First-principles data

amorphous SiO$_2$ surface with an OH density of 4.1 nm⁻², reaction O-H* + HfCp(NMe2)3 → O-Hf(C5H5)(NMe2)2* + HNMe2 (HfCp(NMe2)3 = (cyclopentadienyl)tris(dimethylamido)hafnium) at a full inhibitor layer of butylphosphonic acid (bound by BuPO3H2 + OH* → PC4H10O3* + H2O; 3.4 per nm²), 1.45 nm² of surface per supercell by HSE06-D3(BJ)//r2SCAN+rVV10 (remark: not checked against measurements; from a constrained structure, not a true saddle; one patch of a glass that a learned potential made; the slab has a lower form; the true top may be higher) -> ΔE‡ relative to the separated reactants 1.84 eV, E$_a$ from the adsorbed state 2.70 eV, ΔE$_{TS}$ = E$_{TS}$(with inhibitor) − E$_{TS}$(without inhibitor), best site on each surface 3.50 eV
a-Si$_3$N$_4$ surface bearing 4.3 NH$_2$ groups and 4.3 NH groups per nm², reaction N-H* + Ru(EtCp)2 → N-Ru(EtCp)* + EtCpH (Ru(EtCp)2 = bis(ethylcyclopentadienyl)ruthenium) at a full inhibitor layer of hexafluoroacetylacetone (enol) (bound by Hhfac + NH2* → C5HO2F6* + NH3; 1.7 per nm²), less one molecule per cell,, 1.16 nm² of surface per supercell by rev-vdW-DF2//r2SCAN+rVV10 (remark: not checked against measurements; its edge-sharing tetrahedra may be unusually reactive; one patch of a glass that a learned potential made; the slab has a lower form) -> ΔE‡ relative to the separated reactants 1.47 eV, E$_a$ from the adsorbed state 2.55 eV, ΔE$_{TS}$ = E$_{TS}$(with inhibitor) − E$_{TS}$(without inhibitor), best site on each surface -0.15 eV, final-state energy with products adsorbed, relative to reactants at infinite separation 0.57 eV, overall reaction energy, separated reactants to separated products 1.85 eV
a-Al$_2$O$_3$, reaction Al-O + H2 → Al-H + H-O of one molecule with one Al-O bond, lowest value found among bonds of this type by r2SCAN on r2SCAN+rVV10 geometries (remark: barely checked against measurements; a learned potential made the glass; probably about 0.2 eV too low, to judge by coupled cluster on molecules; the search is unsure in glasses with a metal; includes a lasting rearrangement of the glass) -> E(TS) − E(free molecule) − E(empty glass) 0.66 eV
pristine W(110), reaction W(CO)6 → W(CO)5* + CO*, 1.13 nm² of surface per supercell by optB88-vdW//r2SCAN+rVV10 (remark: r2SCAN+rVV10 missed its lab check on barriers; a lower path may exist; other bonds change too) -> ΔE‡ relative to the separated reactants -4.24 eV
pristine Ru(0001), reaction Ru(EtCp)2 → C14H17Ru* + H* (by C-H scission; Ru(EtCp)2 = bis(ethylcyclopentadienyl)ruthenium) at a full inhibitor layer of (dimethylamino)trimethylsilane (bound by SiMe3(NMe2) → SiC5H14N* + ½ H2; 1.9 per nm²), less one molecule per cell,, 1.57 nm² of surface per supercell by rev-vdW-DF2//r2SCAN+rVV10 (remark: not checked against measurements; an unconfirmed saddle) -> ΔE‡ relative to the separated reactants -0.71 eV, ΔE$_{TS}$ = E$_{TS}$(with inhibitor) − E$_{TS}$(without inhibitor), best site on each surface 1.13 eV